Computed values

Calculations on the O 1s core level of alpha-Ga₄GeO₈ with DFT-HSE06 yield a core-electron binding energy (CEBE) measured from the VB top of 527.20 eV. Calculations on LaY3Sc4O12 (space group Pm) with DFT-r2SCAN (remark: without LO-TO splitting) yield a maximum zone-center phonon frequency (no LO-TO splitting) of 666 1/cm. With DFT-r2SCAN, we obtain for AlInAg₂O₄ (space group P-3m1, no. 164) a vibrational Helmholtz energy A_vib at 50 K of 60 meV atom⁻¹, a vibrational Helmholtz energy A_vib at 100 K of 57 meV atom⁻¹, a vibrational Helmholtz energy A_vib at 200 K of 46 meV atom⁻¹, a vibrational Helmholtz energy A_vib at 298 K of 26 meV atom⁻¹, a vibrational Helmholtz energy A_vib at 600 K of -71 meV atom⁻¹ and a vibrational Helmholtz energy A_vib at 1000 K of -256 meV atom⁻¹. With DFT-r2SCAN, we obtain for AgAlSe₂O₈ (space group C2/m, no. 12) a percent expansion of the a axis for 1% volume expansion of 0.32, a Δb/b (%) per 1% ΔV/V of 0.03 and a Δc/c0 in percent at a ΔV/V0 of 1% of 0.62. Calculations on PtZn₂O₄ (space group P4₃22, no. 95) with DFT-r2SCAN yield a vibrational Helmholtz energy A_vib at 50 K of 66 meV atom⁻¹, a vibrational Helmholtz energy A_vib at 100 K of 64 meV atom⁻¹, a vibrational Helmholtz energy A_vib at 200 K of 55 meV atom⁻¹, a vibrational Helmholtz energy A_vib at 298 K of 39 meV atom⁻¹, a vibrational Helmholtz energy A_vib at 600 K of -48 meV atom⁻¹ and a vibrational Helmholtz energy A_vib at 1000 K of -218 meV atom⁻¹. Calculations on Sr5Mo2N7 (space group P-1) with DFT-r2SCAN yield a frequency of the strongest IR mode of 694 1/cm, an integrated intensity of the strongest infrared absorption band of 2676 km/mol, a total IR intensity of 12795 km/mol and a highest infrared-active longitudinal optical mode frequency of 870 1/cm. With r²SCAN+U, we obtain for Pt₂PdNiO₆ (space group Cmmm, no. 65) a magnetic moment of 0.00 μ_B/atom. With DFT-r2SCAN, we obtain for Ta₂Pr₂O₇Cl₂ (space group C2/m, no. 12) (calculated at 300 K) a third-order force as a percentage of the second-order force for classical thermal displacements of 13, a percentage of the inverse lifetime of heat-carrying phonons due to four-phonon collisions of 5 and a wave-like tunneling share of κL in percent of 5. Calculations on ZnMgSeS (space group P3m1, no. 156) with DFT-r2SCAN yield a Mg RMS displacement per axis at 298 K of 0.116 Å, a Zn RMS displacement per axis at 298 K of 0.114 Å, a Se RMS displacement per axis at 298 K of 0.107 Å and a S RMS displacement per axis at 298 K of 0.099 Å. With r²SCAN + spin-orbit coupling, we obtain for electrons in orthorhombic CaCl2 (space group Pnnm) a highest power factor normalised by the relaxation time at room temperature with a Seebeck coefficient of magnitude no less than 100 microvolts per K of 4.3 ×10¹⁰ W/(m K² s). With DFT-r2SCAN, we obtain for calcium hexafluoroarsenate (space group I-42d, no. 122) (remark: signs depend on the cell's orientation) an electronic contribution to the Pockels coefficient r41 of -0.01 pm/V and an electronic contribution to the Pockels coefficient r63 of -0.01 pm/V. Calculations on LiSAF (LiSAF) with DFT-r2SCAN yield a vibrational Helmholtz energy A_vib at 50 K of 58 meV atom⁻¹, a vibrational Helmholtz energy A_vib at 100 K of 56 meV atom⁻¹, a vibrational Helmholtz energy A_vib at 200 K of 45 meV atom⁻¹, a vibrational Helmholtz energy A_vib at 298 K of 26 meV atom⁻¹, a vibrational Helmholtz energy A_vib at 600 K of -70 meV atom⁻¹ and a vibrational Helmholtz energy A_vib at 1000 K of -254 meV atom⁻¹. With r²SCAN+U+rVV10, we obtain for beta-TiBr3 (space group P63/mcm) (at 300 K) a phonon frequency below which 50% of the heat is carried of 57 1/cm and a phonon frequency below which 90% of the heat is carried of 221 1/cm. With r²SCAN + spin-orbit coupling, we obtain for barium trisulfide (space group P-42₁m, no. 113) a 900 K conductivity-to-relaxation-time ratio (undoped) of 0.00018 ×10¹⁸ per Ω m s. With DFT-r2SCAN, we obtain for MoWTe₄ (space group Cmm2, no. 35) a refractive index for light polarized along the a axis of 4.231, a refractive index for polarisation parallel to the b-axis of 2.732 and a refractive index for light polarized along the c axis of 4.197. Calculations on orthorhombic tin selenide (space group Pnma, no. 62) with DFT-r2SCAN yield a hole Fröhlich coupling constant of 0.49 and an electron Fröhlich coupling constant of 0.41.